With r2SCAN, we obtain for a (110)-oriented MgIrRhAl surface in F-43m, No. 216 (d_slab = 6.4 Å) (remark: doubtful) a density of electronic states g(E) within roughly 0.2 eV on either side of the Fermi level of 0.621 states/eV per atom.
With HISS, we obtain for the (100) surface of NbNiAs in Pnma (6.2 Å film) a density of electronic states g(E) within roughly 0.2 eV on either side of the Fermi level of 0.360 states/eV per atom.
Calculations on the (010) surface of Fe2C in Pbcm (4.9 Å film) with r2SCAN yield a density of electronic states g(E) within roughly 0.2 eV on either side of the Fermi level of 0.584 states/eV per atom, a spin polarisation of the electronic states near the Fermi level of -50.55 % and a maximum atom-resolved spin moment of 3.045 μB.
With LDA, we obtain for a (001)-oriented MnAlSi surface in P4/nmm, No. 129 (d_slab = 17.1 Å) a density of electronic states g(E) within roughly 0.2 eV on either side of the Fermi level of 0.792 states/eV per atom, a spin polarisation of the electronic states near the Fermi level of -41.24 % and a maximum atom-resolved spin moment of 1.455 μB.
With PBEsol, we obtain for a (11-20)-oriented Sn2AsTe surface in R-3m, No. 166 (d_slab = 6.3 Å) a density of electronic states g(E) within roughly 0.2 eV on either side of the Fermi level of 0.391 states/eV per atom.
Calculations on the (10-10) surface of Ta2NbC3 in P-3m1 (10.9 Å film) with PBEsol yield a density of electronic states g(E) within roughly 0.2 eV on either side of the Fermi level of 0.415 states/eV per atom.
With r2SCAN+SOC, we obtain for a (110)-oriented Zr2TiNbN4 surface in P4mm, No. 99 (d_slab = 8.9 Å) a density of electronic states g(E) within roughly 0.2 eV on either side of the Fermi level of 0.357 states/eV per atom.
Calculations on a (010)-oriented VMoAs4 surface in Cm, No. 8 (d_slab = 9.8 Å) with HSE12s yield a density of electronic states g(E) within roughly 0.2 eV on either side of the Fermi level of 0.248 states/eV per atom.
Calculations on a (110)-oriented V2Mo13 surface in P-1, No. 2 (d_slab = 8.3 Å) with HSE12s yield a density of electronic states g(E) within roughly 0.2 eV on either side of the Fermi level of 0.668 states/eV per atom.
Calculations on a (110)-oriented SrCaPtAu surface in F-43m, No. 216 (d_slab = 7.6 Å) with r2SCAN (remark: doubtful) yield a density of electronic states g(E) within roughly 0.2 eV on either side of the Fermi level of 0.389 states/eV per atom.
Calculations on Ca3Ni2Ga3 in C2/m, No. 12 with r2SCAN+rVV10 yield a density of electronic states g(E) within roughly 0.2 eV on either side of the Fermi level of 0.471 states/eV per atom.
Calculations on a (0001)-oriented Mn3Co surface in P6_3/mmc, No. 194 (d_slab = 7.8 Å) with LDA yield a density of electronic states g(E) within roughly 0.2 eV on either side of the Fermi level of 1.348 states/eV per atom.
With LDA, we obtain for a (110)-oriented Y5GaAl4 surface in P4/mmm, No. 123 (d_slab = 7.5 Å) a density of electronic states g(E) within roughly 0.2 eV on either side of the Fermi level of 1.102 states/eV per atom.
Calculations on a (100)-oriented Ca2Ag surface in I4/mmm, No. 139 (d_slab = 9.2 Å) with HISS (remark: doubtful) yield a density of electronic states g(E) within roughly 0.2 eV on either side of the Fermi level of 0.706 states/eV per atom.
With HISS, we obtain for a (11-20)-oriented Co2PdNi surface in P-6m2, No. 187 (d_slab = 6.4 Å) (remark: doubtful: the cells may be in different spin or electronic states, so their differences needn't come from the stated change) a density of electronic states g(E) within roughly 0.2 eV on either side of the Fermi level of 0.168 states/eV per atom, a spin polarisation of the electronic states near the Fermi level of 25.05 % and a maximum atom-resolved spin moment of 2.318 μB.
With HSE06, we obtain for a (101)-oriented Ir4CuAl5 surface in P4/mmm, No. 123 (d_slab = 8.8 Å) a density of electronic states g(E) within roughly 0.2 eV on either side of the Fermi level of 0.296 states/eV per atom.
With mBEEF, we obtain for the (110) surface of HfFePtAl in F-43m (4.4 Å film) a density of electronic states g(E) within roughly 0.2 eV on either side of the Fermi level of 0.724 states/eV per atom and a maximum atom-resolved spin moment of 2.522 μB.
With PBEsol, we obtain for a (10-10)-oriented Zr2V3Ir surface in P6_3/mmc, No. 194 (d_slab = 8.9 Å) a density of electronic states g(E) within roughly 0.2 eV on either side of the Fermi level of 1.373 states/eV per atom.
With r2SCAN+SOC, we obtain for TiPt2Zn2 in C2/m, No. 12 a density of electronic states g(E) within roughly 0.2 eV on either side of the Fermi level of 0.488 states/eV per atom.
Calculations on a (100) film of Sr2Pd2Bi3 (thickness ≈ 11 Å, indices referred to the ordered cell, As substituted for the outermost Bi) with r2SCAN (remark: doubtful) yield a density of electronic states g(E) within roughly 0.2 eV on either side of the Fermi level of 0.256 states/eV per atom.
Calculations on TiNb2 in Cmcm, No. 63 with PBEsol yield a density of electronic states g(E) within roughly 0.2 eV on either side of the Fermi level of 1.526 states/eV per atom.
With PBEsol, we obtain for a (010)-oriented Zr2AlSi2 surface in C2/c, No. 15 (d_slab = 5.2 Å) a density of electronic states g(E) within roughly 0.2 eV on either side of the Fermi level of 0.571 states/eV per atom.
With r2SCAN, we obtain for a (11-20)-oriented Hf2CoCuGe2 surface in P3m1, No. 156 (d_slab = 6.1 Å) a density of electronic states g(E) within roughly 0.2 eV on either side of the Fermi level of 0.305 states/eV per atom, a spin polarisation of the electronic states near the Fermi level of 6.53 % and a maximum atom-resolved spin moment of 1.673 μB.
With HSE03, we obtain for a (11-20)-oriented Mn2AuC surface in R-3m, No. 166 (d_slab = 5.8 Å) a density of electronic states g(E) within roughly 0.2 eV on either side of the Fermi level of 0.358 states/eV per atom, a spin polarisation of the electronic states near the Fermi level of -0.04 % and a maximum atom-resolved spin moment of 3.452 μB.